{"compound": "InYAuAg", "space_group": "F-43m", "method": "HSE", "remark": "doubtful: it includes the strain energy of another functional's geometry", "formation energy [eV/atom]": -0.62}